DFT results

substitutional P on the Ge site with added H near the GeO₂/Ge(001) interface (located in Ge, interface 1 at a distance of 3.6 Å) was studied in DFT-HSE06 (remark: one site in one model; not checked against measurements), where its energy released on trapping interstitial hydrogen from 6.3 Å inside the germanium (positive if bound, Fermi energy at the germanium valence band top) equals 0.33 eV, its hydrogen binding energy relative to its interstitial position 6.3 Å into the germanium (Fermi energy at the centre of the Ge band gap, positive if favourable) equals 0.99 eV and its hydrogen binding energy relative to its interstitial position 6.3 Å into the germanium (Fermi energy at the conduction-band minimum of Ge, positive if favourable) equals 0.73 eV.